Computed values

CuFeO3 (R-3)
functional: DFT (r2SCAN)
modulus of elasticity in shear: 81 GPa
modulus of elasticity: 216 GPa

monoclinic Sn₂OF₅ (C2/m, monoclinic)
functional: DFT (r2SCAN)
magnetization M: 0.00 Bohr magnetons per atom